DFT results

Calculations on a surface Zr atom (bonded to 6 O, and to Cl of the adsorbate; 1.2 Å below the adsorbate-free surface's top heavy atom; one of 4 alike) beside the adsorbed product of the step HfCl4 → HfCl3* + Cl* on clean m-ZrO2(-111) (surface concentration Γ = 0.75 nm⁻²) with HSE06 ΔSCF on r2SCAN+rVV10 geometries (remark: its lab check passed, but had no case like this; the product may have lower forms; less sure for a transition metal in a compound) yield a Zr 3d5/2 core-level shift with respect to the substrate line of 0.18 eV.
With PBEsol ΔSCF on r2SCAN+rVV10 geometries, we obtain for a Zr atom (bonded to 3 N and 5 C, and to O of the surface) of intact adsorbed ZrCp(NMe2)3 on Ir(111) with a quarter monolayer of O adsorbed at fcc hollows in a (2×2) pattern (surface concentration Γ = 0.98 nm⁻²) (remark: not checked against measurements; less sure for a transition metal in a compound) a core-level Zr 3d5/2 binding-energy shift (relative to Zr bonded to 3 N and 5 C in gaseous ZrCp(NMe2)3, after adding the adsorbate-free surface's work function) of 0.69 eV.
Calculations on a Zr atom (in a molecule with no bond to the surface; bonded to 3 N and 5 C) of intact adsorbed ZrCp(NMe2)3 on amorphous SiO2 with a surface OH density of 4.1 nm⁻² (surface concentration Γ = 0.69 nm⁻²) with PBEsol ΔSCF on r2SCAN+rVV10 geometries (remark: not checked against measurements; one small patch, and a learned potential made the glass; the surface is metastable, as it has a lower form; at best metastable, as a reacted form is lower; less sure for a transition metal in a compound) yield a core-level Zr 3d5/2 binding-energy shift (relative to Zr bonded to 3 N and 5 C in gaseous ZrCp(NMe2)3) of 0.83 eV.
With PBEsol ΔSCF on r2SCAN+rVV10 geometries, we obtain for a Zr atom (in C6H17N2OZr; bonded to 2 N and O, and to 2 O of the surface) of the adsorbed product of the step O-Zr(NEtMe)3* + H2O → O-Zr(NEtMe)2(OH)* + HNEtMe (earlier: Zr(NEtMe)4 binds at O-H and loses NEtMe as HNEtMe) on amorphous InGaZnO4 with a surface OH density of 6.9 nm⁻² (surface concentration Γ = 0.86 nm⁻²) (remark: not checked against measurements; one small patch, and a learned potential made the glass; the surface is metastable, as it has a lower form; the product may have lower forms; less sure for a transition metal in a compound) a core-level Zr 3d5/2 binding-energy shift (relative to Zr bonded to 4 N in gaseous Zr(NEtMe)4) of 0.56 eV.
With r2SCAN ΔSCF on r2SCAN+rVV10 geometries, we obtain for a Zr atom (bonded to 4 Cl, and to O of the surface) of intact adsorbed ZrCl4 on clean MgO(100) surface (surface concentration Γ = 0.71 nm⁻²) (remark: not checked against measurements; a bond of the surface opens; less sure, as electrons probably drifted into a level that the hole pulls down; less sure for a transition metal in a compound) a ΔEB(Zr 3d5/2) relative to Zr bound to 4 Cl in ZrCl4(g) of -2.42 eV and a core-hole screening part of the Zr 3d5/2 CLS relative to Zr coordinated to 4 Cl in an isolated ZrCl4 molecule of -1.04 eV.
Calculations on a Zr atom (bonded to 4 N, and to 3 O of the surface) of intact adsorbed Zr(NEtMe)4 on pristine (0001) facet of α-phase Al2O3 (surface concentration Γ = 0.73 nm⁻²) with r2SCAN ΔSCF on r2SCAN+rVV10 geometries (remark: not checked against measurements; less sure for a transition metal in a compound) yield a core-level Zr 3d5/2 binding-energy shift (relative to Zr bonded to 4 N in gaseous Zr(NEtMe)4) of 1.80 eV, an initial-state part of the Zr 3d5/2 shift (relative to Zr bonded to 4 N in gaseous Zr(NEtMe)4) of 2.76 eV and a final-state (screening) part of the Zr 3d5/2 shift (relative to Zr bonded to 4 N in gaseous Zr(NEtMe)4) of -0.96 eV.
With PBEsol ΔSCF on r2SCAN+rVV10 geometries, we obtain for a Zr atom (bonded to 4 N, and to 2 Si of the surface) of intact adsorbed Zr(NMe2)4 on pristine p(2×2)-reconstructed Si(100) with buckled dimers (surface concentration Γ = 0.85 nm⁻²) (remark: not checked against measurements; less sure, as electrons probably drifted into a level that the hole pulls down; less sure for a transition metal in a compound) a core-level Zr 3d5/2 binding-energy shift (relative to Zr bonded to 4 N in gaseous Zr(NMe2)4) of 0.38 eV.
Calculations on a surface Zr atom (bonded to 5 N; 0.1 Å below the surface's top heavy atom; one of 13 alike) of clean ZrN(100) surface with PBEsol ΔSCF on r2SCAN+rVV10 geometries (remark: its lab check passed, but had no case like this) yield a Zr 3d5/2 core-level shift with respect to the substrate line of 0.13 eV.